First-principles data

Within PBEsol, Sc$_{2}$InYN$_{4}$ (space group Cmmm, orthorhombic) is found to have a Debye temperature from elastic constants of 643.1 K. Within PBEsol, Ag5H3F2 (space group C2/m) is found to have a Debye temperature from elastic constants of 208.3 K.